Calculated properties

| Formula | System | Functional | Remark | Result |
|---|---|---|---|---|
| amorphous In-Ga-Zn oxide (In:Ga:Zn = 1:2:1) | O atom (neighbours Ga at 1.86 Å (which has 3 O), Ga at 1.97 Å (5 O), In at 2.13 Å (5 O); 2.78 Å from the defect) at an O vacancy (charge +1; the missing O was bonded to 2 Ga and 1 Zn; nearest metals Zn at 1.8 Å, Ga at 1.8 Å, Ga at 2.9 Å, Ga at 3.2 Å and Ga at 3.2 Å) | r²SCAN | not checked against measurements; a learned potential made the glass; this form is never the stable one in HSE06 | Fermi contact coupling A_iso of ¹⁷O -35.3 MHz; principal ¹⁷O hyperfine coupling constant of smallest magnitude -26.8 MHz; ¹⁷O HFC tensor principal value of intermediate magnitude -27.1 MHz; principal ¹⁷O hyperfine coupling constant of largest magnitude -52.1 MHz |
| Al(CH3)Cl2 adsorbed on Al/Ir-terminated IrAl(110) | - | RPBE//rev-vdW-DF2 | the same calculation in rev-vdW-DF2 missed its lab check on binding energies | adsorption free energy in the harmonic approximation at 200 °C and 10 Pa 0.41 eV; adsorption free energy in the harmonic approximation at 300 °C and 10 Pa 0.67 eV; adsorption free energy in the harmonic approximation at 400 °C and 10 Pa 0.93 eV |